Calculations on trigonal AlCrO3 in No. 150 with r2SCAN+U yield a density of 4.64 g/cm³.
With r²SCAN, we obtain for hexagonal MoNb2Zn6 in No. 194 a volume of 14.3 Å³ per atom.
With r2SCAN+rVV10, we obtain for orthorhombic Mo5NiP2 in No. 46 a density of 9.09 g/cm³, an energy above competing phases of 102 meV/atom, a cohesive energy of 5.56 eV/atom and a states at Fermi level of 0.80 per eV per atom.
With r2SCAN+rVV10, we obtain for monoclinic AsCs5I3K in No. 14 a volume of 51.5 Å³ per atom.
Calculations on the tetragonal B2Fe4SiW (102) surface in No. 140 with r²SCAN yield a work function of 4.54 eV.
With r2SCAN+DMFT at 600 K with a fixed double counting, we obtain for LiCo2MoN4 in I-42m (double counting: fixed, bands: r2scan, kelvin: 600) a magnetic ions' share of the states at the poorer edge of the gap by DMFT, taken as 0 if there is no gap or a wide band sets it of 0.00 %.
Calculations on monoclinic BCCeCsO6 in No. 9 with r2SCAN+rVV10 yield a bulk modulus of 50 GPa.
With r²SCAN, we obtain for rhombohedral MgN4Nb2 in No. 166 a largest atomic moment of 0.37 μB, a magnetisation of 0.00 T, a size of the spin polarisation at Fermi level of 0.00 % and a lead of parallel spins over the best other order of -14 meV per magnetic atom.